{"compound": "adsorbate-free Ru(0001)", "system": "surface Ru atom (bonded to 9 Ru, and to C of the adsorbate; 0.1 Å above the adsorbate-free surface's top heavy atom) beside reacted EtI (split into C2H5 (on Ru) and I (on Ru)), at a coverage of 0.99/nm²", "method": "PBEsol ΔSCF on r2SCAN+rVV10 geometries", "remark": "its lab check passed, but had no case like this; other products may be lower", "Ru 3d5/2 binding energy (referenced to the Fermi level, calibrated to one measured line) [eV]": 279.70, "Ru 3d5/2 relative binding energy (substrate line set to zero) [eV]": -0.29}
{"compound": "clean RuAl(110) slab", "system": "surface Ru atom (bonded to 6 Al and 4 Ru, and to O of the adsorbate; level with the adsorbate-free surface's top heavy atom) beside intact adsorbed CF3COOH, at a coverage of 1.00/nm²", "method": "r2SCAN ΔSCF on r2SCAN+rVV10 geometries", "remark": "its lab check passed, but had no case like this; its calibration, in a metal, may not carry over", "Ru 3d5/2 binding energy (referenced to the Fermi level, calibrated to one measured line) [eV]": 278.65}